Calculations on MnGe (space group P6/mmm) with DFT-PBEsol yield a formation enthalpy of -0.2 eV/atom.
With hybrid DFT (HSE06), we obtain for the (100) surface plane of IrPt (space group P4/nmm) (9.6 Å film) a density of states within about 0.2 eV of the Fermi energy of 0.867 states/eV per atom.
With GW (G0W0@r²SCAN), we obtain for Sr2MnS2F2 (space group P-4m2) a calculated widest DOS gap near the Fermi level EF of 4.657 eV and a calculated energy gap between occupied and unoccupied states of 4.657 eV.
With HSE12s, we obtain for BaZn3Ga (space group I4mm) a density of states within about 0.2 eV of the Fermi energy of 0.488 states/eV per atom.